Al(acac)(CH3) adsorbed on Al/Ru-terminated RuAl(110), acac: acetylacetonate
functional: rev-vdW-DF2
minimum bond length from adsorbed-species aluminum to surface ruthenium: 2.50 Å
d_min(Al_ads-Al_surf): 2.79 Å
minimum bond length from adsorbed-species carbon to surface ruthenium: 2.19 Å
minimum bond length from adsorbed-species oxygen to surface aluminum: 1.96 Å
minimum bond length from adsorbed-species carbon to surface aluminum: 2.50 Å
minimum bond length from adsorbed-species hydrogen to surface ruthenium: 1.84 Å